Calculated properties

Task: estimate the RPBE result for Ni at the Ru(0001)/TiN(001) coincidence interface (1 solute per 1.01 nm², 16:11 surface unit cell match, twist angle 4.3°, TiN strain 3.1% and -0.2%) (remark: not checked against measurements; an idealized interface, with no sites tried inside the TiN).
Answer: segregation energy at the most stable site, relative to a substitutional site in bulk Ru (negative = favorable segregation) -1.09 eV

Task: estimate the r2SCAN result for Cr at the coincidence boundary between Ru (0001) and trigonal α-quartz SiO2 (0001) terminated by O (ground-state interstitial site, one solute per 0.82 nm² of interface, 13:4 surface-cell match, rotation angle 13.9°, SiO2 under -0.9% and -0.9% in-plane strain) (remark: not checked against measurements; an idealized interface, with no sites tried inside the SiO2).
Answer: segregation energy ΔE_seg from a bulk Ru substitutional site (negative if bound) -2.11 eV

Q: What does r2SCAN give for Nb at the [1-100](11-22) STGB in hcp Ru (tilt axis [1-100], boundary plane (11-22)) (solute on the Ru site 2.3 Å away from the interface plane, boundary area of 0.95 nm² per solute atom) (remark: this method missed its lab check)?
A: The segregation energy ΔE_seg from a bulk Ru substitutional site (negative if bound) is -0.12 eV.

Q: What does r2SCAN give for interfacial F in the Ru(0001)/β-Si3N4(0001) coincidence-lattice supercell (ground-state interstitial site, one solute per 1.58 nm² of interface, 25:3 surface-cell match, rotation angle 30°, Si3N4 under 2.6% and 2.6% in-plane strain) (remark: not checked against measurements; an idealized interface, with no sites tried inside the Si3N4)?
A: The segregation energy ΔE_seg from a bulk Ru substitutional site (negative if bound) is -4.14 eV.